[r2SCAN meta-GGA] BaRe(PO4)2 (space group No. 12): largest atomic moment = 1.43 μB, magnetisation = 0.00 T, lead of parallel spins over the best other order = -19 meV per magnetic atom